compound, case, functional, remark, "reaction energy of filling the O vacancy (negative if favourable) (from ½N2, charge 0 when empty and -1 when filled, Fermi level at the conduction band minimum) [eV]", "reaction energy of filling the O vacancy (negative if favourable) (from ½N2, charge +2 when empty and -1 when filled, Fermi level at the conduction band minimum) [eV]"
substitutional nitrogen impurity (N_O) in amorphous InGaZnO4, "at an O site originally bonded to Zn at 1.97 Å, In at 2.06 Å, In at 2.20 Å, In at 2.21 Å", HSE06 (relaxed in HSE06), "a learned potential made the glass; not checked against measurements, and a related check on crystals missed; one site in one model", 0.62, 0.10